Calculated properties

- Ba2ScSbO6 [Fm-3m]: G0W0 from r²SCAN (with r²SCAN's spin-orbit coupling added) calculated least direct gap by G0W0 with spin-orbit coupling 6.07 eV, calculated excess of the least direct gap over the band gap by G0W0 with spin-orbit coupling 0.00 eV
- AlAsSe3 [Cmc2_1, No. 36]: G0W0 from r²SCAN (with r²SCAN's spin-orbit coupling added) calculated least direct gap by G0W0 with spin-orbit coupling 2.00 eV, calculated excess of the least direct gap over the band gap by G0W0 with spin-orbit coupling 0.48 eV
- Ca3Hf2O7 [Ccce, No. 68]: G0W0 from r²SCAN (with r²SCAN's spin-orbit coupling added) calculated least direct gap by G0W0 with spin-orbit coupling 6.21 eV, calculated excess of the least direct gap over the band gap by G0W0 with spin-orbit coupling 0.02 eV
- chalcopyrite BeSnP2: G0W0 from r²SCAN (with r²SCAN's spin-orbit coupling added) calculated least direct gap by G0W0 with spin-orbit coupling 1.88 eV, calculated excess of the least direct gap over the band gap by G0W0 with spin-orbit coupling 0.09 eV